Compound, System, Theory, Remark, Defect formation enthalpy ΔHf [eV]
Bi2Sb2S3Te3, "neutral Bi vacancy defect in a sheet, 20-atom supercell, referenced to the pure elements", r2SCAN+rVV10, doubtful, 2.33